Calculated properties

Crystal; Space group; Case; Theory; Remark; Computed energy band gap [eV]; lab value
trigonal silicon carbide (SiC); P3m1; (11-20) surface plane, 7.7 Å thick; hybrid DFT (HSE06); doubtful: the step to a band edge, which was taken from another method's bands, may not hold here; 0.00; bulk SiC (phase not stated): band gap = 3.26 eV